Computed values

Q: What does HSE06 give for CaSc2O4 (space group Fd-3m)?
A: The magnetic moment per atom is 0.0 μB/atom.

Task: estimate the r2SCAN result for Pd4Sn3 (space group I4/mmm).
Answer: magnetic moment per atom 0.0 μB/atom

Q: What does PBEsol give for SmGa2 (space group P6/mmm) (remark: 4f moments left out)?
A: The magnetic moment per atom is 0.0 μB/atom.

Q: What does HSE06+D3 give for HgGeB4C16N16 (space group P-3m1)?
A: The magnetic moment per atom is 0.0 μB/atom.

Task: estimate the r2SCAN result for Zr3GeAs5 (space group Pm).
Answer: magnetic moment per atom 0.0 μB/atom

Task: estimate the revTPSS result for Ti4CuAg (space group P4/mmm).
Answer: magnetic moment per atom 0.0 μB/atom

Task: estimate the r2SCAN+rVV10 result for SiTe (space group R3m).
Answer: magnetic moment per atom 0.0 μB/atom

Task: estimate the r2SCAN result for HfNbC2 (space group C2/m).
Answer: magnetic moment per atom 0.0 μB/atom

Q: What does r2SCAN give for LuZr5Ge4 (space group Amm2)?
A: The magnetic moment per atom is 0.1 μB/atom.

Task: estimate the r2SCAN result for HoY3 (space group P63/mmc) (remark: 4f moments left out).
Answer: magnetic moment per atom 0.7 μB/atom

Q: What does r2SCAN give for Cu12As4S13 (space group I-43m) (remark: the magnetic order is undecided)?
A: The magnetic moment per atom is 0.1 μB/atom.

Task: estimate the r2SCAN result for V3C (space group P6322).
Answer: magnetic moment per atom 0.0 μB/atom